Calculated properties

compound, space group, method, N(E_F) [states/eV per atom]
Ge2Sn3Si3, R3m, SCAN, 0.022